DFT results

According to rev-vdW-DF2, the reaction Rh(CH$_{2}$CHCH$_{2}$)$_{2}$* + O* → Rh(CH$_{2}$CHCH$_{2}$)(CH$_{2}$CHCH)* + OH* on the Rh(211) surface (remark: this method puts whole depositions too far uphill) has a Δ$_{r}$E for separately adsorbed species of -0.37 eV.
According to optB88-vdW//rev-vdW-DF2, the reaction Hhfac* → hfac* + H* on Ru(0001) (Hhfac: hexafluoroacetylacetone (enol), hfac: hexafluoroacetylacetonate) (remark: not checked against measurements) has a Δ$_{r}$E for separately adsorbed species of -0.43 eV.
At the r2SCAN+rVV10//rev-vdW-DF2 level, SiFI* dissociation to SiF* and I* on NiSi(010) with mixed Ni/Si termination (indexed with b < a < c) (remark: not checked against measurements) shows a Δ$_{r}$E for separately adsorbed species of -0.32 eV.
According to optB88-vdW//rev-vdW-DF2, TiI4* → TiI3* + I* on N/Ti-terminated TiN(100) (remark: this method puts whole depositions too far uphill; an adsorbed state has a lower form, perhaps behind a barrier) has a Δ$_{r}$E for separately adsorbed species of -1.34 eV.
According to RPBE//rev-vdW-DF2, the dissociation of adsorbed SiClN(CH$_{3}$)$_{2}$ into adsorbed N(CH$_{3}$)$_{2}$ and SiCl on the Si-terminated NiSi$_{2}$(111) surface (remark: not checked against measurements) has a Δ$_{r}$E for separately adsorbed species of 0.07 eV.
At the RPBE//rev-vdW-DF2 level, CH$_{2}$NH(ads) → CH$_{2}$N(ads) + H(ads) on Si-terminated IrSi(011) (axes b < a < c) (remark: not checked against measurements) shows a Δ$_{r}$E for separately adsorbed species of 0.27 eV.
According to r2SCAN+rVV10, the etch step (*Si)SiHF2 → *SiH + SiF2(g) (SiF2 leaving) on mono-H-terminated Si(111), one H per top-layer Si (1.15 nm² surface cell) (remark: this method missed its lab check on desorption) has a reaction energy with the separated products as the final state of 1.85 eV and a desorption energy of the product molecule of 0.29 eV.
At the RPBE//rev-vdW-DF2 level, the H-transfer step from adsorbed CH$_{3}$CHC to the Mo(321) surface, CH$_{3}$CHC* → CH$_{2}$CHC* + H* (remark: not checked against measurements) shows a Δ$_{r}$E for separately adsorbed species of -0.91 eV.